[r2SCAN] wurtzite AlN with Sc on 16.7% of the cation sites, (0001) film at -2% biaxial strain, one quasi-random Al40Sc8N48 cell, single domain (remark: not checked against measurements): second-order elastic constant C11 = 379 GPa, second-order elastic constant C12 = 166 GPa, second-order elastic constant C13 = 127 GPa, second-order elastic constant C33 = 342 GPa, second-order elastic constant C44 = 99 GPa
[HSE06] Cr-doped wurtzite AlN with Cr on 4.17% of cation sites, 0 GPa, Al46Cr2N48 quasirandom supercell, single configuration (remark: the same calculation in r2SCAN+rVV10 missed its lab check): thickness-extensional coupling factor squared, k_t² = 8.4 %
[r2SCAN ΔSCF] m-hafnium(IV) oxide, P atom occupying a Hf lattice site (PHf), charge +1, atom: O with 1 P at 1.54 Å and 2 Hf at 2.59 to 2.71 Å, 1.5 Å from the defect (remark: such values missed their lab check): O 1s binding energy shift with respect to the corresponding site in the pristine bulk = 1.31 eV, O 1s core-level shift with respect to the site-averaged pristine bulk value = 1.55 eV, initial-state O 1s binding-energy shift with respect to the corresponding site in the pristine crystal = 0.84 eV, final-state contribution to the O 1s core-level shift relative to the same site in the perfect crystal = 0.47 eV
[r2SCAN] carbon (Fd-3m), fully relaxed (111)[-1-12] shear deformation (remark: this method missed its lab check; the crystal gives way abruptly): theoretical shear strength at the first true-stress peak = 138.2 GPa